At the r²SCAN on HSE06 geometries level, the Na–B complex (Na_Mg–B_Mg) in cubic MgO [No. 225] (charge +1, spin 1/2, about C1 symmetry, nucleus: Na with 6 O at 2.20 to 2.28 Å, part of the defect, 2.27 Å from the atom with the most spin) (remark: the isotropic part lacks core polarization) shows an isotropic ²³Na HFCC of -3.33 MHz and a b(²³Na) [A∥ = a + 2b] of 1.92 MHz.